r²SCAN on HSE06 geometries gives a vacancy of Si in 3C-SiC (F-43m) (3C polytype, charge -1, spin 3/2, about Td symmetry, nucleus: Si with 4 C at 1.88 to 1.89 Å, 4.65 Å from the atom with the most spin, mean of 12 alike) (remark: the isotropic part lacks core polarization) a ²⁹Si Fermi contact term of -1.40 MHz and a ²⁹Si anisotropic hyperfine parameter b (with A∥ = a + 2b) of -0.32 MHz.
r²SCAN on HSE06 geometries predicts that a complex of the hydrogen interstitial and a substitutional tin dopant (H_i–Sn_Si) in diamond cubic Si (Fd-3m, no. 227) (charge 0, spin 1/2, about C3v symmetry, nucleus: Si with 1 H at 1.56 Å, 3 Si at 2.34 to 2.35 Å and 1 Sn at 2.83 Å, 2.83 Å from the atom with the most spin) (remark: this charge is never the stable one; sensitive to the k-mesh; the isotropic part lacks core polarization) has a ²⁹Si Fermi contact term of 2.25 MHz and a ²⁹Si anisotropic hyperfine parameter b (with A∥ = a + 2b) of 1.67 MHz.
PBEsol on HSE06 geometries predicts that substitutional magnesium on the silicon site (Mg_Si) in beta-Si3N4 (P63/m, no. 176) (charge -1, spin 1/2, about Cs symmetry, nucleus: Si with 4 N at 1.72 to 1.74 Å, 1.74 Å from the atom with the most spin, mean of 2 alike) (remark: the isotropic part lacks core polarization) has a ²⁹Si Fermi contact term of 19.8 MHz and a ²⁹Si anisotropic hyperfine parameter b (with A∥ = a + 2b) of 0.41 MHz.
HSE06 predicts that a vacant nitrogen site (Va_N) in sinoite (Si2N2O) (charge 0, spin 1/2, about C1 symmetry, nucleus: Si with 1 O at 1.65 Å and 2 N at 1.77 Å, 2.77 Å from the atom with the most spin) (remark: a lower, rearranged state exists; the state is in doubt; the isotropic part lacks core polarization) has a ²⁹Si Fermi contact term of 58.1 MHz and a ²⁹Si anisotropic hyperfine parameter b (with A∥ = a + 2b) of -8.61 MHz.